Computed values

Hf6Ta4AlGaC4 (space group Cm) by DFT-PBEsol => formation enthalpy -0.5 eV per atom